Calculated properties

LDA run on Zr6CrAs2 [P-62m], at 20 GPa finished: DOS near EF (about ±0.2 eV) = 0.699 states/eV per atom
PBEsol run on Rh4NiCu5 [P3m1, No. 156] finished: atomic volume = 12.4 Å^3/atom
PBEsol run on NiSbSn [R-3m, No. 166] finished: DOS near EF (about ±0.2 eV) = 0.519 states/eV per atom
PBEsol run on BaTaRhO6 [P312, No. 149] finished: c44 = 32.17 GPa, largest on-site spin moment = 1.039 μ_B, Voigt-Reuss-Hill Poisson ratio ν_VRH = 0.338, polycrystalline longitudinal elastic wave velocity vl = 4.731 km/s, transverse sound velocity vt of the polycrystalline aggregate = 2.342 km/s, Debye characteristic temperature from elastic data = 316.3 K
PBEsol run on Sc4Ag2InAl [R-3m, No. 166] finished: heat of formation = -0.39 eV per atom
PBEsol run on VGeO4 [I4_1md, No. 109] finished: atomic volume = 9.6 Å^3/atom
MACE-MPA-0 (machine-learned potential) run on RuPt3GeSi3 [R3, No. 146] finished: c44 = 17.03 GPa, Voigt-Reuss-Hill Poisson ratio ν_VRH = 0.432, polycrystalline longitudinal elastic wave velocity vl = 4.075 km/s, transverse sound velocity vt of the polycrystalline aggregate = 1.406 km/s, Debye characteristic temperature from elastic data = 195.7 K
HSE06+BSE run on C4H6O2 [Fdd2, No. 43], at p = 8 GPa finished: exciton binding energy (lowest direct state) = 1.884 eV, index of refraction n at a wavelength of 589 nm accounting for electron-hole attraction = 1.751
PBEsol run on LiYbTe2 [Fd-3m, No. 227] finished: CBM effective mass = 0.32 m₀
RPA@r2SCAN run on LaMoN2 [R-3m] (remark: doubtful: it includes the strain energy of another functional's geometry) finished: heat of formation = -0.68 eV per atom
PET-MAD-S 1.6 (machine-learned potential) run on Nb2Ge [I4/mmm, No. 139] finished: arithmetic mean of the Voigt and Reuss shear moduli = 63.58 GPa, isotropic Young's modulus in the Voigt–Reuss–Hill (VRH) scheme = 168.6 GPa, c11 = 235.9 GPa, c12 = 146.7 GPa, c13 = 97.65 GPa, c33 = 293.2 GPa
DD-RSH-CAM run on Ca2Pb3O8 [C2/m, No. 12] finished: calculated band gap = 3.55 eV